The (110) facet of tetragonal MgNbZn2 in P4/mmm (6.2 Å slab) was studied in r²SCAN, where its E_surf equals 1.47 J/m2.

Within PBEsol, the (010) surface of CrRu5 in Cm (4.0 Å film) is found to have an E_surf of 3.48 J/m2.